crystal	theory	result
Ru(0001) with adsorbed cyclo-CH$_2$CH$_2$CH$_2$CH$_2$CH$_2$CH$_2$CH$_2$CH	rev-vdW-DF2	minimum bond length from adsorbed-species carbon to surface ruthenium 2.17 angstrom; minimum bond length from adsorbed-species hydrogen to surface ruthenium 1.95 angstrom; max. C-H bond length (adsorbate) 1.17 angstrom; length of the longest C-C bond within the adsorbed species 1.55 angstrom
Cp adsorbed on Ru/Si-terminated CsCl-type RuSi(110)	rev-vdW-DF2	minimum bond length from adsorbed-species carbon to surface ruthenium 2.34 angstrom; minimum bond length from adsorbed-species carbon to surface silicon 1.96 angstrom; length of the longest C-C bond within the adsorbed species 1.50 angstrom